Simulation summary

Formula & Case & Method & Remark & ALD process window, max. temperature (50–400 °C scanned) [°C] \\
\hline
thermal ALD of Ru on Ru(10-11) from Ru(Me-amd)2(CO)2, then O2, then H2 & doses: 10 Pa for 2 s then 100 Pa for 10 s then 100 Pa for 10 s, with 5 s purges, Me-amd: N,N'-dimethylacetamidinate & a mean-field microkinetic model on r2SCAN+rVV10//rev-vdW-DF2 (worse than guessing on published processes) & this model missed its lab check; the precursor already loosens a ligand as it lands; the model has no sink for the precursor's carbon, so any that stays limits growth; no sign that the precursor is stable; saturation is unsure, as dense layers rebuild the surface & 400 \\
thermal ALD of Ir on Ir(100) from Ir(acac)3, then O3, then H2 & doses: 10 Pa for 2 s then 100 Pa for 10 s then 100 Pa for 10 s, with 5 s purges, acac: acetylacetonate & a mean-field microkinetic model on rev-vdW-DF2 (worse than guessing on published processes) & this model missed its lab check; the model has no sink for the precursor's carbon, so any that stays limits growth; no sign that the precursor is stable; saturation is unsure, as dense layers rebuild the surface; the precursor may go on decomposing, so the real window may end far lower; the film may be impure; near this end, the outcome rests on a by-product's vapour pressure, which is very unsure; near this end, etching may be this functional's error & 350 \\
thermal ALD MoSi$_2$ from MoBr$_4$ + SiH$_4$ + H$_2$ (in that order) on Mo/Si-terminated tetragonal MoSi$_2$(110) & doses: 10 Pa for 2 s then 100 Pa for 10 s then 100 Pa for 10 s, with 5 s purges & a mean-field microkinetic model on optB88-vdW//rev-vdW-DF2 (worse than guessing on published processes) & this model missed its lab check; growth from the precursor alone may be false; a dose's limit may be the assumed depth at some temperatures; near this end, the outcome rests on a by-product's vapour pressure, which is very unsure & 400 \\
thermal ALD of Cu on Cu(111) from [Cu(Me-amd)]2, then O3, then H2 & doses: 10 Pa for 2 s then 100 Pa for 10 s then 100 Pa for 10 s, with 5 s purges, Me-amd: N,N'-dimethylacetamidinate & a mean-field microkinetic model on optB88-vdW//rev-vdW-DF2 (worse than guessing on published processes) & this model missed its lab check; the precursor already loosens a ligand as it lands; the model has no sink for the precursor's carbon, so any that stays limits growth; no sign that the precursor is stable; saturation is unsure, as dense layers rebuild the surface & 150 \\